First-principles data

When CrCoAs [P-62m] is calculated with r2SCAN meta-GGA (remark: not the ground state; doubtful: it includes the strain energy of another functional's geometry), the ΔHf is -0.22 eV per atom. When ScTlS2 [#194] (sheared by +5.4% between the [0001] and [1-100] axes) is calculated with r2SCAN meta-GGA, the mean nearest-neighbour (NN) spacing is 2.715 angstrom, the shortest S nearest-neighbour distance is 2.585 angstrom and the longest S bond length in the first coordination shell is 2.618 angstrom.